tetragonal rutile SnO<sub>2</sub>, Zn<sub>Sn</sub>-N<sub>O</sub>, charge -2, spin 1/2, about C2v symmetry, nucleus: Sn with 6 O at 2.02 to 2.07 Å, 4.72 Å from the atom with the most spin | HSE06 hybrid DFT (remark: the isotropic part lacks core polarization) | a<sub>iso</sub>(¹¹⁹Sn): 41.5 MHz | A<sub>dip</sub>(¹¹⁹Sn) (A∥ = A<sub>iso</sub> + 2A_dip): 0.85 MHz
α-quartz SiO<sub>2</sub>, Sn<sub>Si</sub>-Al<sub>Si</sub>, charge 0, spin 1/2, about C1 symmetry, nucleus: Sn with 4 O at 1.89 to 1.98 Å, part of the defect, 1.98 Å from the atom with the most spin | PBEsol on HSE06 geometries (remark: HSE06, which gave the structure, may spread the hole too far; the isotropic part lacks core polarization) | a<sub>iso</sub>(¹¹⁹Sn): 272 MHz | A<sub>dip</sub>(¹¹⁹Sn) (A∥ = A<sub>iso</sub> + 2A_dip): 5.64 MHz